RPBE+D4 run on O diffusion along the coincidence interface of Ir(111) with two sheets of graphene, matched at 13:16 surface cells, rotated by 13.9°, graphene strained by -0.5% and -0.5% (remark: the same calculation in r2SCAN missed its lab check; an idealized interface) finished: energy of substitutional O above the most favourable O configuration there = 1.69 eV, energy of O in the interstitial position above its ground-state configuration there = 0.00 eV
RPBE run on O diffusion in fcc Ir along the Σ3 (112) symmetric tilt grain boundary with tilt axis [1-10] (remark: the same calculation in r2SCAN missed its lab check) finished: energy of substitutional O above the most favourable O configuration there = 0.01 eV, energy of O in the interstitial position above its ground-state configuration there = 0.00 eV
rev-vdW-DF2 run on O diffusion along the coincidence interface of Cu(111) with two sheets of graphene, cell matching 12:13, misorientation 16.1°, strain on graphene -1.5%/-1.5% (remark: the same calculation in r2SCAN missed its lab check; an idealized interface) finished: energy of substitutional O above the most favourable O configuration there = 0.86 eV, energy of O in the interstitial position above its ground-state configuration there = 0.00 eV